Task: estimate the revTPSS result for AlInCTe in No. 160.
Answer: directionally averaged hole effective mass (harmonic mean) 0.154 m_e

Q: What does EAM (force field) give for the (110) facet of L10 FeNi (7.0 Å film)?
A: The γ_surf is 1.90 J m-2.

Task: estimate the GGA-PBE result for the (100) facet of lanthanum aluminate (LaAlO3) in No. 140 (10.8 Å film).
Answer: theoretical E_gap 3.77 eV
In experiments on bulk LaAlO3 (amorphous), the band gap is 5.6 eV.

Task: estimate the r²SCAN result for the (11-20) facet of Cd2MgSeTe2 in No. 156 (4.5 Å film).
Answer: E_vac − E_VBM 5.93 eV

Task: estimate the GGA-PBEsol result for a free-standing 2D crystal of NbNBr in No. 156 (3 layers) (remark: doubtful).
Answer: workfunction 4.78 eV

Task: estimate the SevenNet-0 (machine-learned potential) result for the (001) facet of bismuth phosphate (BiPO4) in No. 63 (3.6 Å film).
Answer: γ_surf 0.31 J m-2

Task: estimate the GGA-PBEsol result for Fe9MnTi2N3 in No. 164.
Answer: density ρ 7.615 g/cm³, average nearest-neighbor distance 1.994 Å, unit-cell edge length a 5.229 Å, c 6.404 Å, average distance from Mn to its 12 nearest neighbors 2.635 Å and average distance from Ti to its 12 nearest neighbors 2.604 Å

Task: estimate the SevenNet-0 (machine-learned potential) result for cubic AlLiK2F6.
Answer: longitudinal wave velocity of the polycrystalline aggregate 5.315 km/s, transverse sound velocity v_t of the polycrystalline aggregate 2.929 km/s and Debye temperature from elastic constants 416.6 K